* substitutional Mn on the Ni site of the Σ9(221)[1-10] symmetric tilt grain boundary in CsCl-type NiAl, solute concentration per unit boundary area: 4.06 nm⁻²: PBEsol + Landauer transport (remark: the same calculation in r2SCAN missed its lab check on pure metals' clean boundaries; a lower structure may exist; the functionals differ widely on the added resistance; what a magnetic solute adds depends strongly on the functional; may not be converged) segregation-induced change in GB specific resistance 0.070 fΩ m², RA product 1.13 fΩ m², mean electron reflection probability 54.7 %, Landauer conductance per unit cross-sectional area 0.4822 ×10¹⁵ S/m²
* Zn solutes at the coherent Σ3 (112) twin, tilt axis [1-10], in bcc W, occupying W lattice sites, 8.13 solutes per nm²: PBEsol + SOC + Landauer transport (remark: the same calculation in r2SCAN missed its lab check on pure metals' clean boundaries; may not be converged) segregation-induced change in GB specific resistance 0.54 fΩ m², RA product 1.73 fΩ m², mean electron reflection probability 57.5 %, Landauer conductance per unit cross-sectional area 0.3323 ×10¹⁵ S/m²
* B on the Si site at the (111) twin boundary in MnP-type NiSi, solute concentration per unit boundary area: 2.63 nm⁻²: PBEsol + Landauer transport (remark: the same calculation in r2SCAN missed its lab check on pure metals' clean boundaries; may not be converged) segregation-induced change in GB specific resistance 0.030 fΩ m², RA product 1.50 fΩ m², mean electron reflection probability 48.2 %, Landauer conductance per unit cross-sectional area 0.3215 ×10¹⁵ S/m²
* Σ7 (111) twist GB in fcc Cu containing B, interstitial solute, N/A = 2.58 nm⁻²: LAK + Landauer transport (remark: the same calculation in r2SCAN missed its lab check on pure metals' clean boundaries; the solute changed the boundary's structure; may not be converged) segregation-induced change in GB specific resistance 0.148 fΩ m², RA product 0.252 fΩ m², mean electron reflection probability 22.0 %, Landauer conductance per unit cross-sectional area 0.8711 ×10¹⁵ S/m²
* magnesium-containing Σ = 5 (001) twist boundary in face-centred cubic Ir, occupying Ir lattice sites, 1.35 solutes per nm²: LAK + Landauer transport (remark: the same calculation in r2SCAN missed its lab check on pure metals' clean boundaries; may not be converged) segregation-induced change in GB specific resistance 0.11 fΩ m², RA product 0.733 fΩ m², mean electron reflection probability 59.4 %, Landauer conductance per unit cross-sectional area 0.8096 ×10¹⁵ S/m²
* Ag impurity in the coherent twin boundary (Σ3 [1-10](111) symmetric tilt) of FCC Rh, occupying Rh lattice sites, 3.2 solutes per nm²: LAK + Landauer transport (remark: the same calculation in r2SCAN missed its lab check on pure metals' clean boundaries; may not be converged) segregation-induced change in GB specific resistance 0.129 fΩ m², RA product 0.196 fΩ m², mean electron reflection probability 30.5 %, Landauer conductance per unit cross-sectional area 1.555 ×10¹⁵ S/m²
* intergranular P in hcp Ru (Σ7 (0001) twist boundary), occupying Ru lattice sites, 2.26 solutes per nm²: PBEsol + Landauer transport (remark: the same calculation in r2SCAN missed its lab check on pure metals' clean boundaries; may not be converged) segregation-induced change in GB specific resistance 0.020 fΩ m², RA product 0.646 fΩ m², mean electron reflection probability 52.0 %, Landauer conductance per unit cross-sectional area 0.8050 ×10¹⁵ S/m²
* Co substituting for Al at the Σ5 (210)[001] symmetric tilt grain boundary in CsCl-type RuAl, 2.51 solute atoms per nm²: LDA + Landauer transport (remark: the same calculation in r2SCAN missed its lab check on pure metals' clean boundaries; the functionals differ widely on the added resistance; what a magnetic solute adds depends strongly on the functional; the functionals differ on the solute's moment; may not be converged) segregation-induced change in GB specific resistance 0.040 fΩ m², RA product 1.72 fΩ m², mean electron reflection probability 69.8 %, Landauer conductance per unit cross-sectional area 0.4048 ×10¹⁵ S/m²